the reaction RhCl(PF3)* → RhCl* + PF3* on Rh(111) precovered with 4.0 I per nm², 1.01 nm² cell by harmonic transition-state theory on r2SCAN+rVV10//rev-vdW-DF2 (remark: the same calculation in rev-vdW-DF2 missed its lab check on clean surfaces' barriers; the barrier may be too high, as the path starts above the reactants' lowest state; the slab's lower magnetic state isn't used) → log10 of the forward rate constant in s⁻¹ at 200 °C 1.4, log10 of the forward rate constant in s⁻¹ at 300 °C 3.3, log10 of the forward rate constant in s⁻¹ at 400 °C 4.6, log10(k_rev/s⁻¹) at 300 °C, per site at unit coverages 0.6
Ti(NH2)* → Ti(NH)* + H* on N/Ti-terminated TiN(100) by harmonic transition-state theory on optB88-vdW//rev-vdW-DF2 (remark: the same calculation in rev-vdW-DF2 missed its lab check on barriers; the barrier may be too low, as DFT didn't follow the whole path) → log10 of the forward rate constant in s⁻¹ at 200 °C 5.1, log10 of the forward rate constant in s⁻¹ at 300 °C 6.4, log10 of the forward rate constant in s⁻¹ at 400 °C 7.4, log10(k_rev/s⁻¹) at 300 °C, per site at unit coverages 8.4
protonation of adsorbed acac by HCOOH* to form Hacac* and HCOO* on Ru(10-15), Hacac: acetylacetone (enol), acac: acetylacetonate by harmonic transition-state theory on r2SCAN+rVV10//rev-vdW-DF2 (remark: the same calculation in rev-vdW-DF2 missed its lab check on barriers; the barrier may be too low, as DFT didn't follow the whole path) → log₁₀(k_1/s⁻¹), forward step, per site with θ = 1 for each adsorbed reactant, T = 200 °C 9.2, log₁₀(k_1/s⁻¹), forward step, per site with θ = 1 for each adsorbed reactant, T = 300 °C 9.8, log₁₀(k_1/s⁻¹), forward step, per site with θ = 1 for each adsorbed reactant, T = 400 °C 10.1, log10(k_rev/s⁻¹) at 300 °C, per site at unit coverages 4.2
H-transfer step from adsorbed CH3NCH2O to the Cu(111) surface, CH3NCH2O* → CH3NCHO* + H* by harmonic transition-state theory on RPBE//rev-vdW-DF2 → log10 of the forward rate constant in s⁻¹ at 200 °C 7.8, log10 of the forward rate constant in s⁻¹ at 300 °C 8.9, log10 of the forward rate constant in s⁻¹ at 400 °C 9.7, log10(k_rev/s⁻¹) at 300 °C, per site at unit coverages -1.7
the reaction N(CH3)3* → CH3N(CH2)CH3* + H* on Ir(111) by harmonic transition-state theory on optB88-vdW//rev-vdW-DF2 (remark: the same calculation in rev-vdW-DF2 missed its lab check on barriers) → log10 of the forward rate constant in s⁻¹ at 200 °C 4.7, log10 of the forward rate constant in s⁻¹ at 300 °C 6.1, log10 of the forward rate constant in s⁻¹ at 400 °C 7.1, log10(k_rev/s⁻¹) at 300 °C, per site at unit coverages 3.3, log₁₀ of the surface reaction probability per collision from the gas phase at 300 °C -0.1
SiHI* → SiI* + H* on Ni/Si-terminated NiSi(111) by harmonic transition-state theory on optB88-vdW//rev-vdW-DF2 (remark: the same calculation in rev-vdW-DF2 missed its lab check on barriers; the saddle has no imaginary mode on a rigid slab) → log10 of the forward rate constant in s⁻¹ at 200 °C 6.9, log10 of the forward rate constant in s⁻¹ at 300 °C 7.9, log10 of the forward rate constant in s⁻¹ at 400 °C 8.6, log10(k_rev/s⁻¹) at 300 °C, per site at unit coverages 1.5
H-transfer step from adsorbed CH3C(O)CC(CH)O to the Mo(110) surface, CH3C(O)CC(CH)O* → CH2C(O)CC(CH)O* + H* by harmonic transition-state theory on r2SCAN+rVV10//rev-vdW-DF2 (remark: the same calculation in rev-vdW-DF2 missed its lab check on barriers) → log10 of the forward rate constant in s⁻¹ at 200 °C 4.7, log10 of the forward rate constant in s⁻¹ at 300 °C 6.1, log10 of the forward rate constant in s⁻¹ at 400 °C 7.1, log10(k_rev/s⁻¹) at 300 °C, per site at unit coverages 4.4
SiHBr3* → SiHBr2* + Br* on the Si-terminated tetragonal MoSi2(112) surface by harmonic transition-state theory on optB88-vdW//rev-vdW-DF2 (remark: the same calculation in rev-vdW-DF2 missed its lab check on barriers) → log10 of the forward rate constant in s⁻¹ at 200 °C 8.1, log10 of the forward rate constant in s⁻¹ at 300 °C 8.9, log10 of the forward rate constant in s⁻¹ at 400 °C 9.4, log10(k_rev/s⁻¹) at 300 °C, per site at unit coverages -3.9, log₁₀ of the surface reaction probability per collision from the gas phase at 300 °C -2.9
bond scission in SiBrCH3* giving CH3* and SiBr* on C49-TiSi2(021) terminated by Si atoms (lattice constants a < c < b) by harmonic transition-state theory on optB88-vdW//rev-vdW-DF2 (remark: the same calculation in rev-vdW-DF2 missed its lab check on barriers) → log10 of the forward rate constant in s⁻¹ at 200 °C -1.4, log10 of the forward rate constant in s⁻¹ at 300 °C 1.1, log10 of the forward rate constant in s⁻¹ at 400 °C 2.9, log10(k_rev/s⁻¹) at 300 °C, per site at unit coverages -1.8
CH2NCH* → CH2NC* + H* step on the Si-terminated IrSi(011) slab (axes b < a < c) by harmonic transition-state theory on rev-vdW-DF2 (remark: this method missed its lab check on barriers) → log10 of the forward rate constant in s⁻¹ at 200 °C 6.3, log10 of the forward rate constant in s⁻¹ at 300 °C 7.5, log10 of the forward rate constant in s⁻¹ at 400 °C 8.3, log10(k_rev/s⁻¹) at 300 °C, per site at unit coverages 6.1
AlBr2Cl* → AlBrCl* + Br* on Al/Sc-terminated Al3Sc(111) by harmonic transition-state theory on r2SCAN+rVV10//rev-vdW-DF2 (remark: the same calculation in rev-vdW-DF2 missed its lab check on barriers) → log10 of the forward rate constant in s⁻¹ at 200 °C 10.9, log10 of the forward rate constant in s⁻¹ at 300 °C 11.2, log10 of the forward rate constant in s⁻¹ at 400 °C 11.4, log10(k_rev/s⁻¹) at 300 °C, per site at unit coverages 9.1, log₁₀ of the surface reaction probability per collision from the gas phase at 300 °C 0.0
AlClI* → AlI* + Cl* on the Al-terminated Al3Ta(110) surface by harmonic transition-state theory on rev-vdW-DF2 (remark: this method missed its lab check on barriers) → log10 of the forward rate constant in s⁻¹ at 200 °C 7.1, log10 of the forward rate constant in s⁻¹ at 300 °C 8.0, log10 of the forward rate constant in s⁻¹ at 400 °C 8.7
H-transfer step from adsorbed CH3CHCH2 to the Ni(111) surface, CH3CHCH2* → CH2CHCH2* + H* by harmonic transition-state theory on r2SCAN+rVV10//rev-vdW-DF2 (remark: the same calculation in rev-vdW-DF2 missed its lab check on barriers) → log10 of the forward rate constant in s⁻¹ at 200 °C 8.0, log10 of the forward rate constant in s⁻¹ at 300 °C 8.9, log10 of the forward rate constant in s⁻¹ at 400 °C 9.5, log10(k_rev/s⁻¹) at 300 °C, per site at unit coverages 5.4, log₁₀ of the surface reaction probability per collision from the gas phase at 300 °C 0.0
dissociation of Al(N(CH3)2)3Cl* into Al(N(CH3)2)3* and Cl* on Al-terminated γ-TiAl(110) by harmonic transition-state theory on r2SCAN+rVV10//rev-vdW-DF2 (remark: the same calculation in rev-vdW-DF2 missed its lab check on barriers; the slab's lower magnetic state isn't used) → log10 of the forward rate constant in s⁻¹ at 200 °C 3.3, log10 of the forward rate constant in s⁻¹ at 300 °C 5.1, log10 of the forward rate constant in s⁻¹ at 400 °C 6.4, log10(k_rev/s⁻¹) at 300 °C, per site at unit coverages 4.7
reaction HMe-amd* → Me-amd* + H* on Ru/Si-terminated CsCl-type RuSi(110), HMe-amd: N,N'-dimethylacetamidine, Me-amd: N,N'-dimethylacetamidinate by harmonic transition-state theory on rev-vdW-DF2 (remark: this method missed its lab check on barriers) → log10 of the forward rate constant in s⁻¹ at 200 °C 7.4, log10 of the forward rate constant in s⁻¹ at 300 °C 8.2, log10 of the forward rate constant in s⁻¹ at 400 °C 8.8, log10(k_rev/s⁻¹) at 300 °C, per site at unit coverages 4.8, log₁₀ of the surface reaction probability per collision from the gas phase at 300 °C 0.0
CHNH* → CNH* + H* step on the Si-terminated RhSi(011) slab (MnP prototype, axes b < a < c) by harmonic transition-state theory on rev-vdW-DF2 (remark: this method missed its lab check on barriers) → log10 of the forward rate constant in s⁻¹ at 200 °C 1.7, log10 of the forward rate constant in s⁻¹ at 300 °C 3.7, log10 of the forward rate constant in s⁻¹ at 400 °C 5.1, log10(k_rev/s⁻¹) at 300 °C, per site at unit coverages 8.4